Simulation summary

## lanthanum yttrium aluminum oxide LaYAl2O6 [R32], -2.4% uniaxial strain along [0001], other dimensions held
MACE-MPA-0+D3(BJ) (machine-learned potential) results
energy relative to the unstrained cell: 7.705 meV/atom
uniaxial stress, positive in tension: -9.984 GPa